First-principles data

Ag2HgGeSOTe2 [P1], under biaxial strain of -1% in the (001) plane by HSE06 => computed band gap 0.30 eV
aluminum tetraoxycarbide [Cmc21] by HSE06 => computed band gap 5.22 eV
PbMn2Cl6 [P-31m] by HSE06 => computed band gap 4.15 eV
C10H10O4Te2 [P-1] by DD-r2SCANH => computed band gap 4.58 eV
Mn2Fe2Co3 [Cm] by PBEsol+DMFT => computed band gap 0.00 eV
Au2CdGeTe4 [Amm2] by SCAN => computed band gap 0.00 eV
Pd5NiGe4 [Pm] by MS0 => computed band gap 0.00 eV
Mg2AlTaO6 [R3] by PBEsol => computed band gap 4.39 eV
Li2HgSiS3Se [Cc] by r2SCAN => computed band gap 1.88 eV
YScNb3C4 [Cm] by PBEsol => computed band gap 0.00 eV
Tl2NbBr4I2 [I4/mmm] by LDA => computed band gap 0.00 eV
MgIr2Sn2 [Pmmn] by HSE06 => computed band gap 0.00 eV